First-principles data

| Formula | Space group | System | Method | Remark | Result |
|---|---|---|---|---|---|
| ThMg | Pm-3m | - | r2SCAN meta-GGA | - | volume 28.6 Å³/atom |
| Ga-doped Ge with a doping level of 10^20.37 cm⁻³ and a growth temperature of 900 °C | - | - | r2SCAN | in holes, at the solubility limit | log10 of the doping limit per cm³ 20.94 |
| Zr2Sb2S7 | P-3m1 | - | r2SCAN+rVV10 | - | volume 23.6 Å³/atom |
| hexagonal AsFeZr | No. 189 | compare: mixture | PBEsol against the same mixture | - | energy in PBEsol above the mixture of its competing phases -1 meV per atom |
| hexagonal KSi6Th2 | No. 191 | - | DFT (PBE) | - | formation energy -0.33 eV/atom |
| rhombohedral KLaTe2 | No. 166 | - | HSE06 hybrid DFT | - | calculated least direct gap 2.81 eV |
| orthorhombic La4NNi (010) surface | No. 36 | - | r2SCAN meta-GGA | - | surface energy 0.63 J/m2 |
| tetragonal Al5Ga2V3Zn2 (001) surface | No. 123 | - | RPBE | - | adsorption energy of H by RPBE -0.06 eV |